First-principles data

According to DFT (r2SCAN), a neutral aluminum vacancy in AlAu4 (space group #198) (Al-rich) has an unrelaxed E_form of 1.90 eV. According to DFT (r2SCAN), a neutral iron vacancy in Ga6Fe6Sc (space group #71) (site 8k at 0.25 0.25 0.25, Fe-rich) has an unrelaxed E_form of 1.95 eV and a change in total magnetic moment of -1.9 μB. According to DFT (r2SCAN), a neutral rhodium vacancy in In2Rh (space group #123) (Rh-rich) has an unrelaxed E_form of 1.43 eV and a change in total magnetic moment of 0.0 μB. According to DFT (r2SCAN), a neutral iridium vacancy in In5IrLa (space group #123) (Ir-rich) has an unrelaxed E_form of 1.91 eV and a change in total magnetic moment of 0.0 μB. At the DFT (r2SCAN) level, a neutral platinum vacancy in Sn2ZnPtBa (space group #129) (Pt-rich) shows an unrelaxed E_form of 2.23 eV and a change in total magnetic moment of 0.0 μB. At the DFT (r2SCAN) level, a neutral holmium vacancy in Ho5S7 (space group #12) (site 4i at 0.11 0 0.42, Ho-rich) shows an unrelaxed E_form of 3.78 eV. At the DFT (r2SCAN) level, a neutral Ge vacancy in Ge3Si13 (space group P1) (site 1a at 0.87 0.67 0.36, Ge-rich) (remark: ends as Si on Ge's site beside a vacancy of Si) shows an unrelaxed E_form of 4.22 eV and a change in total magnetic moment of 0.1 μB. At the DFT (r2SCAN) level, a neutral rubidium vacancy in MgRb3H5 (space group #140) (site 8h at 0.18 0.68 0, Rb-rich) shows an unrelaxed E_form of 3.32 eV. According to DFT (r2SCAN), a neutral aluminum vacancy in vanadium aluminum carbide MAX phase (Al-rich) has an unrelaxed E_form of 3.11 eV and a change in total magnetic moment of 0.0 μB. According to DFT (r2SCAN), a neutral yttrium vacancy in Ir8YLa3 (space group #160) (Y-rich) has an unrelaxed E_form of 4.36 eV and a change in total magnetic moment of 0.0 μB. According to r2SCAN+rVV10, a neutral sulfur vacancy in GeSiS3 (space group #14) (site 4e at 0.05 0.66 0.9, S-rich) has an unrelaxed E_form of 3.01 eV and a change in total magnetic moment of 0.0 μB. According to DFT (r2SCAN), a neutral holmium vacancy in MgAgAs-type SnAuHo (Ho-rich) has an unrelaxed E_form of 3.96 eV.